DFT results

1. amorphous InGaZnO4 of low density (5.53 g/cm³), Zn atom (bonded to 5 O; 3.47 Å from the defect) at interstitial H (charge -1; as H on metal; nearest metals Zn at 1.6 Å, Zn at 1.7 Å, In at 2.3 Å, Ga at 3.3 Å and Zn at 3.5 Å): r²SCAN (remark: such values missed their lab check; a learned potential made the glass; usually not the lowest form at this charge) C_Q (e²qQ/h) of ⁶⁷Zn -27.4 MHz, ηQ 0.37
2. amorphous oxide of In and Zn in the atomic ratio 1:3, Zn atom (bonded to 4 O; 3.74 Å from the defect) at interstitial H (charge -1; as H on metal; nearest metals Zn at 1.6 Å, Zn at 1.7 Å, In at 2.7 Å, Zn at 2.7 Å and In at 2.8 Å): LAK on r2SCAN geometries (remark: such values missed their lab check; a learned potential made the glass; usually not the lowest form at this charge) C_Q (e²qQ/h) of ⁶⁷Zn 20.4 MHz
3. amorphous In-Ga-Zn-O (In:Ga:Zn = 5:1:6), Zn atom (bonded to 3 O and 1 H; to 4 O without the defect; 1.88 Å from the defect) at an O vacancy holding one H (charge -1; as H on metal; the missing O was bonded to 1 In, 1 Ga and 1 Zn; nearest metals Ga at 1.8 Å, Zn at 2.1 Å, In at 2.7 Å, In at 3.0 Å and Zn at 3.0 Å): HSE06 on r2SCAN geometries (remark: such values missed their lab check; a learned potential made the glass; it may ionize in a larger cell; metals trap two of the electrons, and in HSE06 such forms are almost never as stable as charge +1; includes a lasting rearrangement of the glass) C_Q (e²qQ/h) of ⁶⁷Zn 25.3 MHz
4. amorphous In-Ga-Zn-O (In:Ga:Zn = 1:3:6), Zn atom (bonded to 4 O at 1.85 to 2.13 Å), quenched structure 3, no defects: r2SCAN with semicore states (remark: such values missed their lab check; a learned potential made the glass; the sign means little, as η is near 1) C_Q (e²qQ/h) of ⁶⁷Zn 31.5 MHz
5. amorphous In-Ga-Zn-O (In:Ga:Zn = 1:1:4), Zn atom (bonded to 4 O; 3.98 Å from the defect) at interstitial H (charge -1; as H on metal; nearest metals Zn at 1.7 Å, Zn at 1.8 Å, Zn at 2.4 Å, Zn at 2.6 Å and Zn at 2.6 Å): LAK on r2SCAN geometries (remark: such values missed their lab check; a learned potential made the glass; usually not the lowest form at this charge) C_Q (e²qQ/h) of ⁶⁷Zn -19.6 MHz
6. amorphous In-Ga-Zn-O (In:Ga:Zn = 1:1:2), Zn atom (bonded to 4 O; to 3 O without the defect; 2.80 Å from the defect) at interstitial H (charge -1; as a hydroxyl; nearest metals Zn at 2.4 Å, Zn at 2.5 Å, In at 2.7 Å, Zn at 2.8 Å and Zn at 3.3 Å): r²SCAN (remark: such values missed their lab check; a learned potential made the glass; metals trap two of the electrons, and in HSE06 such forms are almost never as stable as charge +1; includes a lasting rearrangement of the glass) C_Q (e²qQ/h) of ⁶⁷Zn 26.4 MHz, ηQ 0.67
7. amorphous oxide of In and Zn in the atomic ratio 1:1, Zn atom (bonded to 4 O; 2.25 Å from the defect) at interstitial H (charge -1; as a hydroxyl; nearest metals Zn at 2.3 Å, In at 2.5 Å, In at 2.6 Å, In at 2.8 Å and In at 2.8 Å): HSE06 on r2SCAN geometries (remark: such values missed their lab check; a learned potential made the glass; metals trap two of the electrons, and in HSE06 such forms are almost never as stable as charge +1; includes a lasting rearrangement of the glass) C_Q (e²qQ/h) of ⁶⁷Zn -11.9 MHz
8. amorphous In-Ga-Zn-O (In:Ga:Zn = 1:3:2), Zn atom (bonded to 4 O at 1.85 to 2.05 Å), quenched structure 1, no defects: HSE06 on r2SCAN geometries (remark: such values missed their lab check; a learned potential made the glass) C_Q (e²qQ/h) of ⁶⁷Zn -29.2 MHz
9. amorphous oxide of In and Zn in the atomic ratio 1:5, Zn atom (bonded to 5 O; 3.82 Å from the defect) at interstitial H (charge +1; as a hydroxyl; nearest metals Zn at 2.3 Å, Zn at 2.4 Å, Zn at 2.4 Å, Zn at 2.5 Å and Zn at 2.9 Å): r²SCAN (remark: such values missed their lab check; a learned potential made the glass; includes a lasting rearrangement of the glass; the sign means little, as η is near 1) C_Q (e²qQ/h) of ⁶⁷Zn 16.2 MHz, ηQ 0.95
10. amorphous oxide of Ga and Zn in the atomic ratio 1:5, Zn atom (bonded to 4 O; 3.60 Å from the defect) at an O vacancy (charge 0; the missing O was bonded to 4 Zn; nearest metals Zn at 1.5 Å, Zn at 1.6 Å, Zn at 2.3 Å, Zn at 2.4 Å and Zn at 3.6 Å): r²SCAN (remark: such values missed their lab check; a learned potential made the glass; the sign means little, as η is near 1) C_Q (e²qQ/h) of ⁶⁷Zn 20.3 MHz, ηQ 0.99
11. amorphous Ga-Zn oxide (Ga:Zn = 1:1), Zn atom (bonded to 4 O; 3.94 Å from the defect) at interstitial H (charge +1; as a hydroxyl; nearest metals Ga at 2.4 Å, Ga at 2.4 Å, Ga at 2.9 Å, Ga at 3.1 Å and Ga at 3.7 Å): HSE06 on r2SCAN geometries (remark: such values missed their lab check; a learned potential made the glass) C_Q (e²qQ/h) of ⁶⁷Zn 28.1 MHz
12. amorphous In-Ga-Zn-O (In:Ga:Zn = 2:1:3), Zn atom (neighbours O at 1.90, 1.98 and 2.15 Å; H at 1.62 Å; nearest metal Ga at 2.63 Å; 1.62 Å from the defect) at an O vacancy holding one H (charge -1; as H on metal; the missing O was bonded to 2 In, 1 Ga and 1 Zn; nearest metals In at 2.1 Å, Zn at 2.1 Å, Ga at 2.1 Å, In at 2.2 Å and Zn at 3.3 Å): r²SCAN (remark: such values missed their lab check; a learned potential made the glass; metals trap two of the electrons, and in HSE06 such forms are almost never as stable as charge +1; includes a lasting rearrangement of the glass) C_Q (e²qQ/h) of ⁶⁷Zn 26.7 MHz, ηQ 0.49
13. amorphous In-Ga-Zn oxide (In:Ga:Zn = 2:1:1), Zn atom (bonded to 4 O; to 5 O without the defect; 2.05 Å from the defect) at an O vacancy (charge 0; the missing O was bonded to 2 Ga and 1 Zn; nearest metals Ga at 1.4 Å, Ga at 1.5 Å, Zn at 2.1 Å, Ga at 2.8 Å and Ga at 3.7 Å): HSE06 on r2SCAN geometries (remark: such values missed their lab check; a learned potential made the glass) C_Q (e²qQ/h) of ⁶⁷Zn -43.3 MHz
14. amorphous In-Ga-Zn-O (In:Ga:Zn = 4:2:3), Zn atom (bonded to 4 O; 2.49 Å from the defect) at interstitial H (charge -1; as a hydroxyl; nearest metals Zn at 2.5 Å, Zn at 2.5 Å, In at 2.6 Å, In at 2.9 Å and In at 3.0 Å): LAK on r2SCAN geometries (remark: such values missed their lab check; a learned potential made the glass; it may ionize in a larger cell; metals trap two of the electrons, and in HSE06 such forms are almost never as stable as charge +1) C_Q (e²qQ/h) of ⁶⁷Zn 42.2 MHz